DFT results

In2Ga3As4Sb (I-4m2) by GGA-PBEsol -> G_Hill 30.06 GPa, E_Hill 77.04 GPa, elastic modulus C11 103.2 GPa, elastic modulus C12 28.33 GPa, elastic modulus C13 44.49 GPa, elastic modulus C33 87.64 GPa
In4NAs3 (Amm2), -2.25% equibiaxial strain in (001) by HSE -> cell volume per atom 24.3 Å³/atom
TaCo2B4 (Immm) by LAK (remark: doubtful: it includes the strain energy of another functional's geometry) -> E_form -0.36 eV per atom
Hf2SnN (P6_3/mmc), in the Ti2SnN lattice by HSE -> N(E) within ~0.2 eV of EF 0.280 states/eV per atom
ordered Sc2Se1.75S1.25 (C2) by GGA-PBEsol -> E_form -1.83 eV per atom
ordered Sn0.1Si0.4Ge0.5 (Imm2) by HISS -> hole eff. mass (directional harmonic avg.) 0.177 m_0
Al3PSb2 (Imm2) by DFT-LDA -> cell volume per atom 25.3 Å³/atom
Zr2TiGeO8 (Pmmm) by r²SCAN+SOC (remark: doubtful: the cell and its end members may not have kept one structure) -> ΔE_mix vs. Pmmm Zr3GeO8 and Pmmm Ti3GeO8 49.08 meV/atom